Simulation summary

[GGA-PBEsol] HfRh5 (space group Cmmm) (remark: without LO-TO splitting): highest zone-center phonon frequency = 225 cm-1
[OFR2] Co2Rh3NiAl6 (space group Pm) (remark: doubtful: it includes the strain energy of another functional's geometry): formation energy = -0.82 eV/atom